- Be on AlN(10-10): r2SCAN interfacial energy per unit area (γ_int) 2.41 J m-2